Calculated properties

rhombohedral indium gallium sulfide (InGaS3) (space group R-3) was studied in DFT-PBE (remark: doubtful: the gap is so narrow that the bands may be inverted), where its harmonic average of the effective mass of holes over crystal directions equals 0.647 m0.
Mo2S3Se (space group P3m1) (-1% uniaxial strain along [0001]) was studied in GFN1-xTB (tight binding) (remark: doubtful: it relaxed to a cell whose proportions differ from the given one's by over 8%), where its atomic volume equals 18 Å^3/atom.